Computed values

elementary step CH2NC* → CH2* + CN* on NiSi(111) with mixed Ni/Si termination | rev-vdW-DF2 (remark: the surface itself rearranges) | length of the breaking N-C bond in the transition state: 2.46 Å | magnitude of the imaginary frequency at the transition state in the rigid-slab approximation: 229 cm⁻¹ | q_Bader(ads) at the TS: -2.15 e | E_ZPE(TS) − E_ZPE(IS): -0.12 eV